Simulation summary

α-cristobalite SiO2(101) surface with 4.9 single silanol groups per nm², band of the Si-O stretch of OH bonded to Si (mixed with the bend of OH bonded to Si; motion of the slab's own bonds; the lower in wavenumber of 2 such; one mode per cell) at the reacting site before the step O-MoCl4* + N2H4 → O-MoCl3(NHNH2)* + HCl (earlier: MoCl5 binds at O-H and loses Cl as HCl), slab model with a cell area of 1.6 nm² by rev-vdW-DF2 (remark: such values missed their lab check in r2SCAN+rVV10) → ω_harm 887 cm-1